{"compound": "hexagonal erbium nickel aluminum germanide (Er3NiAl3Ge2)", "space_group": "P-62m", "method": "r2SCAN", "reflectance at a wavelength of 450 nm [%]": 52, "reflectance at a wavelength of 550 nm [%]": 48, "reflectance at a wavelength of 633 nm [%]": 51, "reflectance at a wavelength of 650 nm [%]": 52}
{"compound": "Sn2SbAs", "space_group": "R3m", "method": "r²SCAN+rVV10", "reflectance at a wavelength of 450 nm [%]": 74, "reflectance at a wavelength of 550 nm [%]": 71, "reflectance at a wavelength of 633 nm [%]": 72, "reflectance at a wavelength of 650 nm [%]": 72}
{"compound": "tetragonal Ba2Pd4AuBi3 intermetallic", "space_group": "P-4m2", "method": "r²SCAN+rVV10", "reflectance at a wavelength of 450 nm [%]": 36, "reflectance at a wavelength of 550 nm [%]": 45, "reflectance at a wavelength of 633 nm [%]": 51, "reflectance at a wavelength of 650 nm [%]": 50}
{"compound": "La2RhZn3", "space_group": "Pmm2", "method": "r2SCAN", "reflectance at a wavelength of 450 nm [%]": 55, "reflectance at a wavelength of 550 nm [%]": 57, "reflectance at a wavelength of 633 nm [%]": 63, "reflectance at a wavelength of 650 nm [%]": 65}
{"compound": "orthorhombic zirconium nickel sulfide (Zr3NiS)", "space_group": "Pnma", "method": "r2SCAN", "reflectance at a wavelength of 450 nm [%]": 50, "reflectance at a wavelength of 550 nm [%]": 52, "reflectance at a wavelength of 633 nm [%]": 54, "reflectance at a wavelength of 650 nm [%]": 54}
{"compound": "tetragonal SrPdAl6 intermetallic", "space_group": "P4/mmm", "method": "r2SCAN", "reflectance at a wavelength of 450 nm [%]": 58, "reflectance at a wavelength of 550 nm [%]": 55, "reflectance at a wavelength of 633 nm [%]": 50, "reflectance at a wavelength of 650 nm [%]": 50}
{"compound": "monoclinic Ti2Nb8Mo intermetallic", "space_group": "C2/m", "method": "r2SCAN", "reflectance at a wavelength of 450 nm [%]": 55, "reflectance at a wavelength of 550 nm [%]": 54, "reflectance at a wavelength of 633 nm [%]": 57, "reflectance at a wavelength of 650 nm [%]": 58}
{"compound": "rhombohedral MgFe3Rh4 intermetallic", "space_group": "R-3m", "method": "r2SCAN", "reflectance at a wavelength of 450 nm [%]": 62, "reflectance at a wavelength of 550 nm [%]": 60, "reflectance at a wavelength of 633 nm [%]": 59, "reflectance at a wavelength of 650 nm [%]": 60}
{"compound": "orthorhombic Pd3Pt2Zn3 intermetallic", "space_group": "Immm", "method": "r2SCAN", "reflectance at a wavelength of 450 nm [%]": 59, "reflectance at a wavelength of 550 nm [%]": 63, "reflectance at a wavelength of 633 nm [%]": 63, "reflectance at a wavelength of 650 nm [%]": 62}
{"compound": "Pd4In3Ga4", "space_group": "Immm", "method": "r2SCAN", "reflectance at a wavelength of 450 nm [%]": 62, "reflectance at a wavelength of 550 nm [%]": 61, "reflectance at a wavelength of 633 nm [%]": 65, "reflectance at a wavelength of 650 nm [%]": 67}
{"compound": "cubic ScPdZnGa intermetallic", "space_group": "F-43m", "method": "r2SCAN", "reflectance at a wavelength of 450 nm [%]": 35, "reflectance at a wavelength of 550 nm [%]": 55, "reflectance at a wavelength of 633 nm [%]": 66, "reflectance at a wavelength of 650 nm [%]": 67}
{"compound": "tetragonal Sc2Pd9In intermetallic", "space_group": "P4/mmm", "method": "r2SCAN", "reflectance at a wavelength of 450 nm [%]": 67, "reflectance at a wavelength of 550 nm [%]": 60, "reflectance at a wavelength of 633 nm [%]": 54, "reflectance at a wavelength of 650 nm [%]": 53}
{"compound": "tetragonal Pt6GaAl intermetallic", "space_group": "P4/mmm", "method": "r2SCAN", "reflectance at a wavelength of 450 nm [%]": 68, "reflectance at a wavelength of 550 nm [%]": 62, "reflectance at a wavelength of 633 nm [%]": 60, "reflectance at a wavelength of 650 nm [%]": 60}
{"compound": "ZrZnSi", "space_group": "P-6m2", "method": "r2SCAN", "reflectance at a wavelength of 450 nm [%]": 49, "reflectance at a wavelength of 550 nm [%]": 49, "reflectance at a wavelength of 633 nm [%]": 50, "reflectance at a wavelength of 650 nm [%]": 50}
{"compound": "tetragonal ScHfGa6 intermetallic", "space_group": "P4/mmm", "method": "r2SCAN", "reflectance at a wavelength of 450 nm [%]": 66, "reflectance at a wavelength of 550 nm [%]": 61, "reflectance at a wavelength of 633 nm [%]": 60, "reflectance at a wavelength of 650 nm [%]": 60}
{"compound": "tetragonal SrNiSn intermetallic", "space_group": "P4/nmm", "method": "r2SCAN", "reflectance at a wavelength of 450 nm [%]": 41, "reflectance at a wavelength of 550 nm [%]": 44, "reflectance at a wavelength of 633 nm [%]": 48, "reflectance at a wavelength of 650 nm [%]": 48}
{"compound": "NbCoB3", "space_group": "Cmcm", "method": "r2SCAN", "reflectance at a wavelength of 450 nm [%]": 51, "reflectance at a wavelength of 550 nm [%]": 55, "reflectance at a wavelength of 633 nm [%]": 58, "reflectance at a wavelength of 650 nm [%]": 59}
{"compound": "tetragonal MgAu6Sn intermetallic", "space_group": "P4/mmm", "method": "r2SCAN", "reflectance at a wavelength of 450 nm [%]": 62, "reflectance at a wavelength of 550 nm [%]": 70, "reflectance at a wavelength of 633 nm [%]": 76, "reflectance at a wavelength of 650 nm [%]": 75}
{"compound": "Ta3Se4", "space_group": "P63/m", "method": "r2SCAN", "reflectance at a wavelength of 450 nm [%]": 42, "reflectance at a wavelength of 550 nm [%]": 41, "reflectance at a wavelength of 633 nm [%]": 41, "reflectance at a wavelength of 650 nm [%]": 41}
{"compound": "Sr2Ni3P3", "space_group": "Immm", "method": "r2SCAN", "reflectance at a wavelength of 450 nm [%]": 40, "reflectance at a wavelength of 550 nm [%]": 47, "reflectance at a wavelength of 633 nm [%]": 45, "reflectance at a wavelength of 650 nm [%]": 46}
{"compound": "tetragonal nickel rhodium zinc carbide (Ni2RhZnC)", "space_group": "P4/mmm", "method": "r2SCAN", "reflectance at a wavelength of 450 nm [%]": 52, "reflectance at a wavelength of 550 nm [%]": 48, "reflectance at a wavelength of 633 nm [%]": 50, "reflectance at a wavelength of 650 nm [%]": 50}
{"compound": "cubic WMo3 intermetallic", "space_group": "Pm-3n", "method": "r2SCAN", "reflectance at a wavelength of 450 nm [%]": 62, "reflectance at a wavelength of 550 nm [%]": 66, "reflectance at a wavelength of 633 nm [%]": 68, "reflectance at a wavelength of 650 nm [%]": 68}
{"compound": "trigonal Hf4Ir2Cu3 intermetallic", "space_group": "P-3m1", "method": "r2SCAN", "reflectance at a wavelength of 450 nm [%]": 47, "reflectance at a wavelength of 550 nm [%]": 53, "reflectance at a wavelength of 633 nm [%]": 57, "reflectance at a wavelength of 650 nm [%]": 58}
{"compound": "cubic Zr6AgIn intermetallic", "space_group": "Pm-3", "method": "r2SCAN", "reflectance at a wavelength of 450 nm [%]": 61, "reflectance at a wavelength of 550 nm [%]": 63, "reflectance at a wavelength of 633 nm [%]": 72, "reflectance at a wavelength of 650 nm [%]": 71}